optB88-vdW//rev-vdW-DF2 predicts that CH3OH adsorbed on Ru(0001) precovered with 1.3 cod per nm² (1.59 nm² cell, cod: 1,5-cyclooctadiene) (remark: the same calculation in rev-vdW-DF2 missed its lab check on clean surfaces; the clean surface's cell may differ in width) has a change in adsorption energy relative to the clean surface (positive = weaker binding) of 0.13 eV.
r²SCAN+rVV10//rev-vdW-DF2 gives AlH3(N(CH3)3) adsorbed on Mo(110) precovered with 3.6 N(CH3)2 per nm² (1.12 nm² surface supercell) (remark: the same calculation in rev-vdW-DF2 missed its lab check on clean surfaces; the layer rearranges into a higher form than its reference, and a lower one may exist; it may split as it lands; an adsorbed state may be short-lived) a change in adsorption energy relative to the clean surface (positive = weaker binding) of 1.29 eV.
RPBE//rev-vdW-DF2 gives CH$_{3}$CH(CH$_{3}$)OH on the (111) surface of rhodium precovered with 3.0 CH$_{2}$CHCH$_{2}$ species per nm² (1.01 nm² surface supercell) (remark: the same calculation in rev-vdW-DF2 missed its lab check on clean surfaces; it binds differently on the clean surface) a change in adsorption energy relative to the clean surface (positive = weaker binding) of 0.34 eV.